DFT results

diamond cubic Si [No. 227], Ru interstitial (Ru_{i}), ground-state structure at each charge state q / HSE (remark: the spin is unsure) / relaxation volume (charge +1, Fermi level at the valence band top): 2.5 Å³ / relaxation volume (charge +1, Fermi level at the conduction band bottom): -0.3 Å³ / slope of the formation energy with tensile biaxial strain in the (001) plane (charge +1, Fermi level at the valence band top, minimum over orientations): -40 meV/% / slope of the formation energy with tensile biaxial strain in the (001) plane (charge +1, Fermi level at the valence band top, maximum over orientations): 21 meV/% / slope of the formation energy with tensile strain under uniaxial stress along [110] (charge +1, Fermi level at the valence band top, minimum over orientations): -19 meV/% / slope of the formation energy with tensile strain under uniaxial stress along [110] (charge +1, Fermi level at the valence band top, maximum over orientations): 10 meV/%
reaction of [Zn(H2O)6]²⁺ with C7H5O2⁻ in water to give [Zn(C7H5O2)(H2O)5]⁺ and H2O, ligand, in any protonation state: benzoate / r2SCAN-D4/SMD//B3LYP-D4 with 12 explicit outer waters (remark: the same calculation in ωB97M-V/SMD missed its lab check; the method's mean absolute error on like measurements is 1.9 log units) / log10 of the binding constant at 25 °C: 4.2
gaseous SiH3(NSi2H6), name: trisilylamine (TSA) / ωB97M-V//ωB97X-D3(BJ) (remark: not checked against measurements; the ion is at best metastable) / adiabatic electron affinity: -0.73 eV / anion vertical detachment energy: 1.01 eV
a shorted capacitor of wurtzite Al0.67Sc0.33N (0001) between Pt(111) electrodes, 8 cation planes thick, ordered alloy with zigzag chains of the rarer cation, fcc Pt strained to fit the film, abrupt single-domain model, with 1/3 N added for each outermost cation at its top interface / PBEsol on r2SCAN+rVV10 geometries (remark: not checked against measurements) / difference between the polarities in the two interfaces' mean electron barrier (polarized up minus down): -0.17 eV / energy difference between the polarities (polarized up minus down): -0.26 J/m²
4H-SiC, Si-site Co (Co_{Si}), at the h site of Si, total magnetic moment 4 μ_B for q = -1 and 3 μ_B for q = -2 / HSE (remark: the spin is unsure) / transition level above valence band (-1/-2): 1.86 eV / transition level below conduction band (-1/-2): 1.28 eV
amorphous SiO2 with 4.1×10¹⁴ OH/cm², reaction O-H* + AlCl3 → O-AlCl2* + HCl (first ligand exchange), slab model with a 1.45 nm² lateral cell / HSE06-D3(BJ)//r2SCAN+rVV10 (remark: not checked against measurements; one patch of a glass that a learned potential made) / adsorption energy before reaction (negative if bound): -1.93 eV / reaction energy (from the separated reactants to the separated products): -0.93 eV / reaction energy (from the separated reactants to the separated products, at the best site found): -1.36 eV / reaction energy (from the separated reactants to the adsorbed products, before desorption): -1.22 eV / desorption energy of the gaseous product: 0.29 eV
one nickel atom on an unsupported 1H-phase WS2 monolayer with one sulfur vacancy on the upper side / r2SCAN+rVV10 (remark: this method missed its lab check) / binding energy (at its deepest site, against the free atom, positive if bound): 4.25 eV / energy relative to the free atom (at the transition state for passing through): 0.51 eV / energy relative to bulk Ni (at its deepest site): 0.60 eV / energy relative to bulk Ni (at the transition state for passing through): 5.36 eV / energy relative to an adatom on the pristine sheet (at its deepest site): -1.25 eV / energy relative to an adatom on the pristine sheet (at the transition state for passing through): 3.50 eV
Mg4Rh7As6 [No. 229], r2SCAN lattice parameters and atomic positions / r²SCAN / ballistic conductance per area (across the (001) plane): 0.252 ×10¹⁵ S/m² / ballistic conductance per area (across the (110) plane): 0.268 ×10¹⁵ S/m² / ballistic conductance per area (across the (111) plane): 0.277 ×10¹⁵ S/m²
V_O in a-In-Ga-Zn-O (In:Ga:Zn = 1:3:2), averaged over samples, EF at the CBM, relative to ½O2 / HISS (remark: a learned potential made the glass; not checked against measurements) / lowest formation energy plus long-range migration barrier (charge +2): 5.51 eV
gaseous Ti(OMe)3(SMe), name: (methanethiolato)trimethoxotitanium / PBE0-D3(BJ)//ωB97X-D3(BJ) (remark: not checked against measurements) / vertical ionization energy: 8.17 eV / adiabatic ionization energy: 7.68 eV / adiabatic electron affinity: 0.87 eV / anion vertical detachment energy: 1.49 eV
Si2ON2 [Cmc21], Ce on Si's site / r²SCAN (remark: this charge state isn't settled) / distance from the Ce atom to its nearest neighbour, O (charge -2): 2.23 Å / displacement of the Ce atom from the lattice site (charge -2): 0.87 Å
Pca2_1 Hf0.5Zr0.5O2 (111) slab in vacuum (5 cation layers), 2 H2O adsorbed for every 45 Å² of each face, alternately stacked Hf and Zr planes, polar direction parallel to c / r2SCAN+rVV10 (remark: not checked against measurements; includes the effect of the field from its faces' net charge) / excess energy per surface area (mean of both faces, relative to the crystal and free H2O at 0 K): 0.586 J/m² / energy relative to the bulk monoclinic (P21/c) phase and free H2O at 0 K: 204.6 meV per cation
manganese cluster (n = 2) on a graphene support, unreacted adsorbed state / r2SCAN+rVV10 (remark: this method missed its lab check) / energy of the heaped or upright form less the flat-lying form: 0.34 eV
gas-phase ion-pair formation e⁻ + i-C4H10 → iPr⁺ + CH3⁻ + e⁻, parent molecule: isobutane / B2GP-PLYP-D3(BJ)//ωB97X-D3(BJ) (remark: not checked against measurements) / thermochemical threshold energy at 0 K: 10.96 eV
a free-standing (111) film of 8 cation layers cut from monoclinic (P21/c) ZrO2, with 4 H2O taken up on each face per 49 Å² cell / r2SCAN+rVV10 (remark: not checked against measurements) / mean cation Bader charge in cation layer 1 (counted from the surface, mean of both faces): 2.68 e / mean cation Bader charge in cation layer 2 (counted from the surface, mean of both faces): 2.67 e / mean cation Bader charge in cation layer 3 (counted from the surface, mean of both faces): 2.67 e / mean cation Bader charge in cation layer 4 (counted from the surface, mean of both faces): 2.67 e
dissociation of adsorbed CH2CH(CH2)O into adsorbed CH2CH(CH)O and H on Mo(321) / optB88-vdW//rev-vdW-DF2 (remark: not checked against measurements) / reaction energy (each species adsorbed separately): -0.17 eV